compound, space group, system, method, length of lattice vector a [Å], c [Å], crystal density [g/cm3], mean NN distance [Å], minimum first-shell distance around Cu [Å], maximum first-shell bond length around copper [Å]
CuMnSb, I-4m2, uniaxial [110] strain of +1%, GGA-PBEsol, 4.253, 5.924, 7.446, 2.591, 2.591, 2.591